First-principles data

* Ni_6 cluster supported on a MoS2 monolayer, adsorbed without reacting with the surface: PBEsol (remark: the same calculation in r2SCAN+rVV10 missed its lab check) energy of the heaped or upright form less the flat-lying form 0.76 eV
* a 2-atom Ni cluster on α-cristobalite SiO2(101) with 4.9 single silanols per nm², unreacted with the surface: HSE06+D3(BJ)//r²SCAN+rVV10 (remark: the same calculation in r2SCAN+rVV10 missed its lab check; may include a change of the surface itself; rests on an intact structure that is metastable against reacting with the surface) energy of the heaped or upright form less the flat-lying form -0.05 eV
* 5-atom aluminum cluster on the (0001) surface of ruthenium, adsorbed without reacting with the surface: RPBE (remark: the same calculation in r2SCAN+rVV10 missed its lab check) energy of the heaped or upright form less the flat-lying form 1.58 eV
* Pt_4 cluster supported on a WSe2 monolayer, adsorbed without reacting with the surface: HSE06+D3(BJ)//r²SCAN+rVV10 (remark: the same calculation in r2SCAN+rVV10 missed its lab check) energy of the heaped or upright form less the flat-lying form -1.53 eV
* 2-atom Ti cluster on the TiN(111) surface terminated with a monolayer of O substituting for the next N layer, adsorbed without reacting with the surface: r²SCAN+rVV10 (remark: this method missed its lab check; an idealized termination) energy of the heaped or upright form less the flat-lying form 2.94 eV
* Ag_6/θ-TaN(0001):NH (1 ML, on the next N sites), adsorbed without reacting with the surface: PBEsol (remark: the same calculation in r2SCAN+rVV10 missed its lab check; a larger cell may hold a lower, longer shape; an idealized termination) energy of the heaped or upright form less the flat-lying form -0.06 eV
* Al_2 on Si(111):CH3, one CH3 per outermost Si atom, adsorbed without reacting with the surface: PBEsol (remark: the same calculation in r2SCAN+rVV10 missed its lab check) energy of the heaped or upright form less the flat-lying form 0.16 eV
* Rh_4 cluster on the clean α-Al2O3(0001) surface, adsorbed without reacting with the surface: PBEsol (remark: the same calculation in r2SCAN+rVV10 missed its lab check; the flat form isn't level) energy of the heaped or upright form less the flat-lying form 0.61 eV
* Ni_2 cluster on graphene, adsorbed without reacting with the surface: rev-vdW-DF2 (remark: the same calculation in r2SCAN+rVV10 missed its lab check) energy of the heaped or upright form less the flat-lying form -0.17 eV
* Mo_2 cluster on the clean α-MoO3(010) surface, adsorbed without reacting with the surface: r²SCAN+rVV10 (remark: this method missed its lab check; an atom lies within the surface) energy of the heaped or upright form less the flat-lying form 0.61 eV
* a 2-atom Ru cluster on monolayer h-BN, unreacted with the surface: HSE06+D3(BJ)//r²SCAN+rVV10 (remark: the same calculation in r2SCAN+rVV10 missed its lab check) energy of the heaped or upright form less the flat-lying form 0.04 eV
* 6-atom cobalt cluster on the (111) surface of silver, adsorbed without reacting with the surface: RPBE (remark: the same calculation in r2SCAN+rVV10 missed its lab check) energy of the heaped or upright form less the flat-lying form -0.35 eV